DFT results

free-standing GeO2(110) (α-PbO2-type parent phase, Pbcn, No. 60, thickness of 5 cation layers), indexed with a = 4.3 Å, b = 5.3 Å, c = 4.8 Å, no adsorbates
functional: one-shot HSE06 on r²SCAN+rVV10 orbitals and geometries
remark: not checked against measurements; the k-mesh can miss a band edge
electron affinity from the bulk CBM, averaged over both surfaces: 5.24 eV

bare Mo(110) surface, reaction HBpin → C6H12BO2* + H* (by C-H scission; HBpin = pinacolborane), 1.12 nm² slab cell, gas phase at 10 Pa
functional: transition-state theory on rev-vdW-DF2//r²SCAN+rVV10
remark: this method missed its lab check on sticking probabilities; with estimated vibrations
common logarithm of the net per-site reaction rate in s⁻¹ at 150 °C, competition from other reactions ignored: 4.4
common logarithm of the net per-site reaction rate in s⁻¹ at 250 °C, competition from other reactions ignored: 4.3
common logarithm of the net per-site reaction rate in s⁻¹ at 350 °C, competition from other reactions ignored: 4.3
common logarithm of the net per-site reaction rate in s⁻¹ at 450 °C, competition from other reactions ignored: 4.2

bare Ru(0001), reaction Ru(EtCp)2 → C14H17Ru* + H* (by C-H scission; Ru(EtCp)2 = bis(ethylcyclopentadienyl)ruthenium) at a full inhibitor layer of benzenethiol (bound by PhSH → C6H5* + S* + ½ H2; 1.9 per nm²), less one molecule per cell,, 1.57 nm² cell
functional: rev-vdW-DF2//r²SCAN+rVV10
remark: not checked against measurements; no path to this product was searched; the inhibitors move aside, over an unknown barrier
reaction energy with the products still adsorbed, referenced to the separated reactants: -1.53 eV

YZn12 [I4/mmm], r2SCAN structure
functional: PBEsol + Boltzmann transport with a constant mean free path
remark: the same calculation in r2SCAN missed its lab check; the mean Hall coefficient's sign depends on the scattering that is assumed
low-field ordinary Hall constant at 295 K for a field applied along the a direction (positive if hole-like): -0.361 ×10⁻¹⁰ m³/C
normal Hall coefficient at 295 K in a weak magnetic field parallel to c (negative for n-type conduction): 4.84 ×10⁻¹⁰ m³/C
directional mean of the ordinary Hall coefficient for ω_cτ ≪ 1 at 295 K (R_H < 0 for electrons): 1.37 ×10⁻¹⁰ m³/C